Simulation summary

At the DFT-r2SCAN level, a stack of monoclinic HfO2(010) between Pt(111) electrodes (at interface 1) (remark: one small model of the interface) shows a Pt–Hf bond density at the electrode/oxide interface of 6.6 per nm², a mean interfacial bond length d(Pt-Hf), electrode to oxide of 2.91 Å, a Pt–O bond density at the electrode/oxide interface of 7.5 per nm² and a mean interfacial bond length d(Pt-O), electrode to oxide of 2.08 Å.